Simulation summary

hydroxylated α-cristobalite SiO2(101) (single silanols, 4.9 OH/nm²), band of the antisymmetric Si-O stretch of O bonded to two Si (2 modes per cell) at the reacting site after the step O-H* + SiPh(OMe)3 → O-SiPh(OMe)2* + MeOH, 1.6 nm² cell | r2SCAN+rVV10 (remark: the product may have lower forms) | avg. bond length (stretching bonds) 1.613 Å | bond-parallel Cartesian force constant k∥ between the two bonded atoms 26.7 eV/Å² | relative contribution of the named vibration to the band 49 %
monoclinic HfO2(001) surface after amination, with 3.8 bridging NH2 per nm² and 3.8 bridging OH per nm², band of the symmetric Si-C stretch of CH3 bonded to Si (one mode per cell) at the reacting site after the step N-H* + SiMe3(NMe2) → N-SiMe3* + HNMe2, 1.1 nm² cell | DFT-PBEsol (remark: the product may have lower forms) | avg. bond length (stretching bonds) 1.876 Å
β-Si3N4(0001) with 6.0 NH2 and 6.0 NH per nm², band of the antisymmetric N-H stretch of NH2 bonded to Hf (3 modes per cell) at the reacting site after the step N-HfCl(NH2)2* + NH3 → N-Hf(NH2)3* + HCl (earlier: HfCl4 binds at N-H and loses Cl as HCl, then NH3 replaces the grafted group's Cl with NH2, releasing HCl (twice)), 1.5 nm² cell | DFT-PBEsol (remark: the product may have lower forms) | avg. bond length (stretching bonds) 1.023 Å
hydroxylated α-Al2O3(0001), with 15.3 bridging OH per nm², band of the antisymmetric Al-C stretch of CH3 bonded to Al (mixed with the rock of CH3 bonded to Al; the higher in wavenumber of 2 such; 2 modes per cell) at the reacting site after the step O-SiMe3* + Al2Me6 → O-Al2Me5* + SiMe4 (earlier: SiMe3(NMe2) binds at O-H and loses NMe2 as HNMe2), 1.4 nm² cell | r2SCAN+rVV10 (remark: the product may have lower forms) | avg. bond length (stretching bonds) 1.969 Å | bond-parallel Cartesian force constant k∥ between the two bonded atoms 11.5 eV/Å² | relative contribution of the named vibration to the band 33 %